clean (110) face of GaP, neutral Te atom on P's site, surface cell area 1.25 nm² / RPBE//r2SCAN+rVV10 (remark: r2SCAN+rVV10 missed its lab check; may include the trapping of the dopant's carrier) / E$_{seg}$(6→surface), negative = favourable: -1.40 eV / segregation energy from the 6th to the 2nd atomic layer, negative if favorable: -0.49 eV / total-energy difference E$_{3rd}$ layer − E$_{6th}$ layer: -0.46 eV / segregation energy from layer 6 to layer 4, negative if favorable: -0.23 eV
tetragonal lead titanate, Ti-site Ir / DFT-r2SCAN (remark: the spin is unsure) / Ir site-projected magnetic moment inside the PAW augmentation sphere, defect charge 0: 0.58 μB
interstitial H in amorphous Ga-Zn oxide (Ga:Zn = 1:2), 156-atom sample no. 6 / r2SCAN + transition-state theory (remark: a learned potential made the glass; the activation energy is too high, to judge by measurements) / base-10 logarithm of the defect diffusivity in cm²/s at 100 °C, Fermi energy at the conduction band edge, with trapping at charge -1: -14.3 / base-10 logarithm of the defect diffusivity in cm²/s at 200 °C, Fermi energy at the conduction band edge, with trapping at charge -1: -11.6 / base-10 logarithm of the defect diffusivity in cm²/s at 300 °C, Fermi energy at the conduction band edge, with trapping at charge -1: -9.9 / base-10 logarithm of the defect diffusivity in cm²/s at 400 °C, Fermi energy at the conduction band edge, with trapping at charge -1: -8.6
isolated slab with 10 metal-atom layers built from bulk ferroelectric Pca21 Hf$_{0.5}$Zr$_{0.5}$O$_2$ in the (111) orientation, polarization along c, alternating Hf and Zr planes, 1 F⁻ adsorbed on the positive surface and as many O replaced by F on the negative surface per 45 Å² cell / r2SCAN+rVV10 (remark: not checked against measurements) / ⟨q$_{Bader}$⟩ of cations in cation layer 7 (numbered from the surface that P points to): 2.67 e / ⟨q$_{Bader}$⟩ of cations in cation layer 8 (numbered from the surface that P points to): 2.67 e / ⟨q$_{Bader}$⟩ of cations in cation layer 9 (numbered from the surface that P points to): 2.68 e / ⟨q$_{Bader}$⟩ of cations in cation layer 10 (numbered from the surface that P points to): 2.66 e